First-principles data

Task: estimate the r²SCAN result for Sr3PtZn (space group P2_1/m).
Answer: worst-axis resistivity scaling figure of merit ρ_0 × λ 25.7 ×10⁻¹⁶ Ω m²

Q: What does r²SCAN give for MnCu6Zn (space group C2/m)?
A: The worst-axis resistivity scaling figure of merit ρ_0 × λ is 19.3 ×10⁻¹⁶ Ω m².